DFT results

beta-Si3N4 [P63/m], Tc on Si's site, net spin 1 μB at charge -2 and 0 μB at charge -3, in a metastable form at charge -2 by DD-r2SCAN (remark: one charge is never the lowest (negative U); such barriers missed their lab check, and real ones can be far lower) -> E_b,n (classical, CC diagram, q = -2 before capture) 1.77 eV, Marcus electron-capture barrier, q = -2 1.49 eV
monoclinic ZrO2 [P21/c], Ag on Zr's site, net spin 1 μB at charge 0 and 0 μB at charge -1 by HISS (remark: one charge is never the lowest (negative U); the same atoms are lower as another defect; the host also self-traps holes; from an extrapolated curve; such barriers missed their lab check, and real ones can be far lower) -> classical hole capture barrier at charge -1 from the configuration coordinate diagram 0.01 eV
4H-SiC [P63mc], Mg on Si's site next to P on C's site, on the quasi-cubic site of C and the quasi-cubic site of Si, net spin 3 μB at charge +2 and 2 μB at charge +1 by HISS (remark: the spin is unsure; such barriers missed their lab check, and real ones can be far lower) -> classical hole capture barrier at charge +1 from the configuration coordinate diagram 0.01 eV, Marcus barrier for valence-band hole capture by the +1 charge state 0.01 eV
CaF2 [Fm-3m], Na_Ca, spin state with total moment 2 μB for defect charge +1 and 1 μB for defect charge 0 by DD-r2SCAN (remark: the carrier changes its orbital on the way; one vibration describes it poorly; from an extrapolated curve; such barriers missed their lab check, and real ones can be far lower) -> classical hole capture barrier at charge 0 from the configuration coordinate diagram 0.00 eV
hexagonal La2O3 [P-3m1], interstitial O, net spin 0 μB at charge +2 and 1 μB at charge +1, in a metastable form at charge +1 by HSE06 (remark: one charge is never the lowest (negative U); from an extrapolated curve; such barriers missed their lab check, and real ones can be far lower) -> E_b,n (classical, CC diagram, q = +2 before capture) 0.01 eV, Marcus electron-capture barrier, q = +2 0.03 eV
ZnGaInO4 [P2/m], Vac_Zn-W_In associate, with an ordered cation distribution, In sublattice site surrounded by 6 O at 2.19 Å on average, net spin moment 0 μB when the charge is +1 and 1 μB when it is 0 by DD-r2SCAN (remark: such barriers missed their lab check, and real ones can be far lower) -> E_b,n (classical, CC diagram, q = +1 before capture) 0.00 eV, Marcus electron-capture barrier, q = +1 0.00 eV, classical hole capture barrier at charge 0 from the configuration coordinate diagram 1.52 eV, Marcus barrier for valence-band hole capture by the 0 charge state 1.28 eV
beta-Ga2O3 [C2/m], Vac_Ga-Ca_Ga associate, at Ga sites with 4 O neighbors (average 1.84 Å) and 6 O neighbors (average 2.00 Å), spin moment 0 μB in the -2 charge state and 1 μB in the -3 charge state, with the -2 charge state in a metastable structure by r²SCAN (remark: one charge is never the lowest (negative U); may be a broken-symmetry spin state; the pair isn't bound at some charges; an unsure charge correction; the carrier's state changes on the way, so the curve is extrapolated; from an extrapolated curve; such barriers missed their lab check, and real ones can be far lower) -> E_b,n (classical, CC diagram, q = -2 before capture) 0.46 eV, Marcus electron-capture barrier, q = -2 0.65 eV
wurtzite GaN, Mn_Ga-Ca_Ga associate, spin state with total moment 3 μB for defect charge 0 and 4 μB for defect charge -1 by HISS (remark: from an extrapolated curve; such barriers missed their lab check, and real ones can be far lower) -> classical hole capture barrier at charge -1 from the configuration coordinate diagram 0.30 eV
cubic ZnTe, Ni_Zn, spin state with total moment 2 μB for defect charge 0 and 1 μB for defect charge -1 by r²SCAN (remark: from an extrapolated curve; such barriers missed their lab check, and real ones can be far lower) -> classical hole capture barrier at charge -1 from the configuration coordinate diagram 1.02 eV
monoclinic HfO2 [P21/c], W on Hf's site next to interstitial H, net spin 1 μB at charge -2 and 0 μB at charge -3 by HISS (remark: such barriers missed their lab check, and real ones can be far lower) -> E_b,n (classical, CC diagram, q = -2 before capture) 0.04 eV, Marcus electron-capture barrier, q = -2 0.04 eV
diamond cubic Si [Fd-3m], Pt_Si-Al_Si associate, spin state with total moment 0 μB for defect charge +1 and 1 μB for defect charge 0 by HSE06 (remark: from an extrapolated curve; such barriers missed their lab check, and real ones can be far lower) -> E_b,n (classical, CC diagram, q = +1 before capture) 0.84 eV
rutile TiO2 [P42/mnm], Pd on Ti's site, net spin 1 μB at charge +1 and 0 μB at charge 0 by HSE06 (remark: the same atoms are lower as another defect; depends on the cell's size; the host also self-traps holes; from an extrapolated curve; such barriers missed their lab check, and real ones can be far lower) -> classical hole capture barrier at charge 0 from the configuration coordinate diagram 0.11 eV, Marcus barrier for valence-band hole capture by the 0 charge state 0.10 eV
rutile SnO2 [P42/mnm], N on O's site, net spin 1 μB at charge 0 and 0 μB at charge -1 by HISS (remark: such barriers missed their lab check, and real ones can be far lower) -> E_b,n (classical, CC diagram, q = 0 before capture) 0.02 eV, Marcus electron-capture barrier, q = 0 0.02 eV, classical hole capture barrier at charge -1 from the configuration coordinate diagram 1.09 eV, Marcus barrier for valence-band hole capture by the -1 charge state 1.03 eV
cubic In2O3, Rh_In, In site, CN = 6 (O), d_avg = 2.18 Å, M = 1 μB (q = +1), 0 μB (q = 0) by HISS (remark: such barriers missed their lab check, and real ones can be far lower) -> E_b,n (classical, CC diagram, q = +1 before capture) 0.37 eV, Marcus electron-capture barrier, q = +1 0.39 eV
α-Al2O3 [R-3c], W on Al's site, net spin 1 μB at charge -2 and 0 μB at charge -3 by HISS (remark: one charge is never the lowest (negative U); one vibration describes it poorly; a lower state was found; such barriers missed their lab check, and real ones can be far lower) -> E_b,n (classical, CC diagram, q = -2 before capture) 0.11 eV, Marcus electron-capture barrier, q = -2 0.06 eV
cubic GaP, Ga_P, spin state with total moment 2 μB for defect charge 0 and 1 μB for defect charge -1 by DD-r2SCAN (remark: the spin is unsure; the carrier changes its orbital on the way; from an extrapolated curve; such barriers missed their lab check, and real ones can be far lower) -> E_b,n (classical, CC diagram, q = 0 before capture) 1.05 eV, classical hole capture barrier at charge -1 from the configuration coordinate diagram 0.51 eV